First-principles data

| formula | space group | case | method | remark | result |
|---|---|---|---|---|---|
| Ta(NtBu)(NEt2)3 adsorbed on W(110), with half a layer of O in threefold hollows (2×1) | - | molecularly adsorbed at 0.59 per nm² | r2SCAN+rVV10 | - | shortest bond from adsorbate N to surface W 2.38 Å; shortest bond from adsorbate Ta to surface O 2.34 Å; shortest bond from adsorbate H to surface W 2.21 Å; largest change in Ta-N bond length on adsorption 0.219 Å; largest change in C-N bond length on adsorption 0.040 Å; largest change in C-C bond length on adsorption -0.021 Å |
| gaseous CCl3Br | - | name: bromotrichloromethane | PBE0-D3(BJ)//ωB97X-D3(BJ) | not checked against measurements | adiabatic ionization energy (the cation is in loosely held pieces) 10.00 eV; adiabatic electron affinity 1.54 eV; anion vertical detachment energy 2.90 eV |
| the reaction MoO((CH3)3CN)* → MoO* + (CH3)3CN* on Mo(110) | - | - | harmonic transition-state theory on rev-vdW-DF2 | this method missed its lab check on barriers; a ligand is bound by another atom than usual; no saddle, and the path may rise further | log10 of the forward rate constant in s⁻¹ (200 °C) 8.7; log10 of the forward rate constant in s⁻¹ (300 °C) 9.5; log10 of the forward rate constant in s⁻¹ (400 °C) 10.0 |
| CH3CH(CH3)N/Ni(111) | - | - | r2SCAN+rVV10//rev-vdW-DF2 | the same calculation in rev-vdW-DF2 missed its lab check | formation energy (against CH4(g), NH3(g) and H2(g)) 1.55 eV |
| H2S on the unhydroxylated, clean rutile GeO2(110) slab | - | coverage 0.93 per nm², reacted: split into SH (on Ge) and H (on O), 1 S-H bond opened | r2SCAN+rVV10 | not checked against measurements; depends on the slab's thickness | reactive adsorption energy from the gas (negative if exothermic) -1.58 eV |
| clean (101) face of TiO2 in the anatase structure | - | surface Ti atom (bonded to 5 O, and to O of the adsorbate; 0.8 Å below the adsorbate-free surface's top heavy atom) beside reacted MoOCl4 (split into Cl3MoO (on O and Ti) and Cl (on Ti)), θ = 0.86 nm⁻² | r2SCAN on r2SCAN+rVV10 geometries | other products may be lower | Bader charge of Ti (ground state) 2.29 e; Bader charge of Ti (with the core hole, counting its charge) 2.09 e |
| BN(C(CH3)(NCH3))(CH3) on Ru(10-11) | - | - | r2SCAN+rVV10//rev-vdW-DF2 | the same calculation in rev-vdW-DF2 missed its lab check | formation energy (against BH3(g), NH3(g), CH4(g) and H2(g)) 0.15 eV |
| the gas-phase reaction AlH2Cl → AlCl + H2 | - | - | transition-state theory on ωB97M-V//PBE0-D3(BJ) with Lindemann falloff | this method missed its lab check on main-group rates; the program warned about an electronic state | log10 of the rate constant in s⁻¹ (300 °C, in 100 Pa of N2) -17.7 |
| amorphous SiO2 with 4.1 OH per nm² | - | tetrakis(dimethylamido)hafnium adsorbed on a full inhibitor layer of tris(dimethylamino)(methyl)silane (bound by SiMe(NMe2)3 + H* → SiC5H15N2* + C2H7N; 1.4 per nm²), less one molecule per cell,, 1.45 nm² cell | ωB97M-V//r2SCAN+rVV10 | not checked against measurements; one patch of a glass that a learned potential made; the slab has a lower form | molecular adsorption energy (negative if bound) -1.26 eV |
| 4H-SiC | P63mc | interstitial W, net spin 0 μB at charge +2 and 1 μB at charge +1 | DD-r2SCAN | such values missed their lab check | vertical emission energy if radiative (electron capture at charge +2) 1.73 eV; vertical photoionization energy (electron release from charge +1) 2.62 eV; vertical emission energy if radiative (hole capture at charge +1) 0.88 eV; vertical photoionization energy (hole release from charge +2) 1.77 eV |
| aqueous conversion of [CoI(H2O)5]⁺ (octahedral, quartet) to [CoI(H2O)4]⁺ (trigonal bipyramidal, quartet) | - | balanced with H2O(l) | ωB97M-V/SMD//B3LYP-D4 with no outer waters | not checked against measurements | standard Gibbs energy change at 25 °C 14.1 kJ/mol |
| C6H6* + O* → cyclo[CCHCHCHCHCH]* + OH* on the Rh(211) surface | - | - | optB88-vdW//rev-vdW-DF2 | the same calculation in rev-vdW-DF2 missed its lab check | activation barrier from the separately adsorbed reactants 1.43 eV |